Computed values

According to mBEEF, Cu2O3 (Fdd2) has a computed band gap of 0.42 eV. At the SG4 level, Cu$_\text{Pt}$ in SrPtAl$_{6}$ intermetallic (#123) (1 of 4 replaced) shows a substitution energy of 2.22 eV. According to optPBE-vdW, Br$_\text{Se}$ (site 2 of 2) in Ag$_{2}$HgSiSe$_{3}$Te (#8) (1 of 12 replaced) (remark: doubtful: it includes the strain energy of another functional's geometry) has a substitution energy of -0.29 eV. At the HSE06 level, the (110) facet of Mg$_{3}$Zn$_{2}$In intermetallic (#123) (9.2 Å thick) (remark: doubtful: it includes the strain energy of another functional's geometry) shows a surface energy of 0.71 J/m². According to r2SCAN, the (001) facet of CrRh$_{2}$ intermetallic (#141) (5.6 Å thick) (remark: doubtful: it includes the strain energy of another functional's geometry) has a surface energy of 2.44 J/m². According to HSE06, the (010) facet of Ba₂AuN₂ (#15) (slab thickness = 8.5 Å) (remark: doubtful: it includes the strain energy of another functional's geometry) has a surface energy of 0.39 J/m². At the HSE06 level, PdAu4In (C2/m) shows a computed band gap of 0.00 eV. At the HSE12s level, the (11$\bar{2}$0) facet of LiSrZnF$_{6}$ (lithium strontium zinc fluoride) (#149) (10.3 Å thick) shows a work function of 10.03 eV. At the r2SCAN level, the (11$\bar{2}$0) facet of Ca$_{2}$LaAg$_{2}$Ge$_{2}$ (calcium lanthanum silver germanide) (#166) (9.1 Å thick) shows a work function of 3.12 eV. At the BLYP+D3 level, the (11$\bar{2}$0) facet of Cd$_{4}$S$_{3}$Te (#160) (4.2 Å thick) shows an ionization energy of 5.37 eV. According to r2SCAN, neutral Vac$_\text{Ge}$ in HfNiGe (hafnium nickel germanide) (#216) (calculated in a cell of 24 atoms) has a mean outward shift of the defect site's first shell of neighbours of 0.071 Å and a largest shift of a host atom of 0.071 Å. At the HSE06 level, FrK2Ag2AuBi2 (C2/m) shows an elastic Debye temperature of 120.3 K.